Simulation summary

* non-crystalline InGaZnO4, Ga atom (bonded to 5 O at 1.86 to 2.14 Å), defect-free quenched configuration #7: r2SCAN with semicore states (remark: such values missed their lab check; a learned potential made the glass) ⁷¹Ga quadrupole coupling constant (C_Q) 21.0 MHz